Computed values

formula  space group  functional  remark  net spin moment [μ_B/atom]
kamiokite (Fe2Mo3O8)  -  PBE  in its own antiferromagnetic order  0.00
trigonal TiBr2  P-3m1  optB86b-vdW  in its own antiferromagnetic order  0.00
cubic USi3  Pm-3m  vdW-DF2  -  0.00
D03 Fe3Ga  Fm-3m  BEEF-vdW  -  1.69